First-principles data

## thermal atomic layer deposition of Ru on Ru(0001) from RuH2(PF3)4 and (CH3)2NNH2, with RuH2(PF3)4 dosed first, doses: 10 Pa for 2 s then 100 Pa for 10 s, with 5 s purges
a mean-field microkinetic model on r2SCAN+rVV10//rev-vdW-DF2 (worse than guessing on published processes) results
remark: this model missed its lab check; unlimited, CVD-like growth from an endless supply of gas, with solid C favoured; not yet steady
net areal density of Ru atoms added per cycle at 200 °C: 0.23 atoms/nm²